DFT results

Crystal & Space group & Theory & Energy below which phonons contribute half of the electrical resistivity at 77 K [meV] \\
\hline
Sr3Pd7B2 & R-3m & r2SCAN & 12 \\